Simulation summary

* intermetallic TiCu₇ [Fm-3m], in the unit cell of TiIr₇: DFT (PBEsol) density of states N(E) averaged over approximately E_F ± 0.2 eV 0.802 states/eV per atom, DOS spin polarization near E_F 55.89 %
* RbBrCl2 [R-3m]: vdW-DF2 atomic volume 32 Å³/atom
* sodium tantalum sulfide Na₃TaS₄ [P-43m]: DFT-LDA m_h* (harmonic average over directions) 3.747 m_e
* yttrium indium copper oxide Y₂InCu₃O₆ [C2/m]: MACE-MPA-0 (machine-learned potential) E_f -2.1 eV/atom